Calculated properties

GGA-PBEsol run on ScAsTe in P4/nmm finished: electrical resistivity of a square nanowire 8 nm wide at 300 K = 42.5 μΩ·cm
r²SCAN run on NaPdH3 in Pm-3m finished: average volume per atom = 9.2 Å³ per atom
HSE run on YBi3O4S2 in Pm finished: calculated bandgap = 2.11 eV
LDA run on LuCo in Pm3̄m finished: net magnetization = 0.00 μ_B/atom
r²SCAN run on K2TlSb2 in Pnma finished: net magnetization = 0.00 μ_B/atom
GGA-PBEsol run on Sc₃GaS₆ in Cmc2₁ finished: density ρ = 3.43 g/cm3
r²SCAN run on LiSr2Ge3 in Fmmm finished: −ε_1/ε_2 at 300 nm = 0.03, R(300 nm) = 41 %, visible light transmission (VLT) at 10 nm film thickness = 33 %
GGA-PBE run on Ba₂AuBi₄ in Amm2 finished: formation energy from the elements = -0.58 eV per atom